Computed values

Ga3Ir2Pd in P4/mmm by PET-OMat-S (machine-learned potential) (remark: without LO-TO splitting) → maximum zone-center phonon frequency (no LO-TO splitting) 239 cm-1
manganese(II) fluorosulfate (MnS2O6F2) in P-3 by HSE06+D3(BJ) → magnetic moment per atom 0.45 μB/atom
MgRh3Y2 in P-3m1, (10-10)-oriented surface, 12.1 Å film by HISS → E_vac − E_F 3.44 eV
CoTi3 in Imm2 by SevenNet-0 (machine-learned potential) (remark: doubtful: it relaxed to a cell whose proportions differ from the given one's by over 8%) → lowest optical-branch frequency at the BZ center (negative for an imaginary mode) 77.89 cm-1
ordered InP0.5As0.5 in Pmn21, (100)-oriented surface, 10.6 Å film by PET-MAD-S 1.6 (machine-learned potential) → specific surface energy 0.64 J m⁻²
GaGe2MgSr in I-4m2, (100)-oriented surface, 8.6 Å film by rev-vdW-DF2 → E_vac − E_F 3.71 eV
AgBa2In2 in C2/m by DFT (PBEsol) (remark: without LO-TO splitting) → maximum zone-center phonon frequency (no LO-TO splitting) 148 cm-1
BiSbSnZn in Cc by PET-OMAD-S (machine-learned potential) → Debye temperature derived from elastic moduli 168.2 K
CoMnS3 in P21/m, (010)-oriented surface, 8.2 Å film by DFT-LDA (remark: doubtful) → E_vac − E_F 5.43 eV
Nb2Au, (100) film, about 8 Å thick by HSE06 hybrid DFT (remark: doubtful: the average over energy may be far from the value at the Fermi level itself, and can even change the other way) → D(E) averaged from about 0.2 eV below to about 0.2 eV above E_F 0.429 states/eV per atom
CoGe2RuSr in I-4m2, neutral V_{Ge}, 25-atom cell by HSE06 hybrid DFT → D(E) averaged from about 0.4 eV below to about 0.4 eV above E_F 0.314 states/eV per atom
PtSrZn in Pnma by DFT (PBEsol) → Debye temperature derived from elastic moduli 221.5 K
BaNb4O15Pb2Sr2 in P3m1 by r2SCAN meta-GGA → enthalpy of formation -2.88 eV/atom
SbScSe2Te, neutral V_{Te} (next to 3 Sb) in a sheet, 30-atom cell by HSE06 hybrid DFT (remark: doubtful) → electron affinity (EA) 4.45 eV
LaMg2Zn2, thin (100)-oriented layer, about 9 Å thick (on the ordered crystal's own axes) by r2SCAN meta-GGA → D(E) averaged from about 0.2 eV below to about 0.2 eV above E_F 0.761 states/eV per atom
ordered HfPtS1.5Se2.5 in Cm, isolated sheet, 2 layers by sX-LDA (remark: doubtful) → E_vac − E_VBM 5.99 eV
hexagonal CsAlF4 in P-62m, Ga substituting for Al, 1 in 6 by HSE06 hybrid DFT → unit-cell parameter a 9.589 Å, c-axis lattice parameter 3.756 Å, average distance from the impurity site to the 6 nearest atoms 1.894 Å, change in average atomic volume 1.176 %
BeHgS2 in R3m by r2SCAN meta-GGA → unit-cell parameter a 3.751 Å, c-axis lattice parameter 19.34 Å
B2V3 in P4/mbm, Te_{B}, 1 in 12 by HSE06 hybrid DFT → D(E) averaged from about 0.4 eV below to about 0.4 eV above E_F 0.262 states/eV per atom
Cu2LuO2SScSe in Imm2 by SevenNet-0 (machine-learned potential) → enthalpy of formation -1.94 eV/atom
HgP2 in Pna21, (100)-oriented surface, 14.7 Å film by DFT (PBEsol) → specific surface energy 0.40 J m⁻²
Ba2OHI, (100) film, about 12 Å thick (on the ordered crystal's own axes), with Pb for the outermost Ba by sX-LDA → theoretical lowest direct band-gap energy E_dir 2.610 eV
Fe5GaTi4 in P4/mmm, (110)-oriented surface, 6.2 Å film by r2SCAN meta-GGA (remark: doubtful) → magnetic moment per atom 0.53 μB/atom
LuTaO4 in P2/c, P substituting for O (4-fold site), 1 in 16 by HSE06 hybrid DFT → theoretical widest band gap in the vicinity of the Fermi level 1.857 eV, theoretical energy gap between occupied and unoccupied states 1.783 eV, net spin magnetisation per cell 1 μ_B, largest local magnetic moment (spin contribution) 0.482 μ_B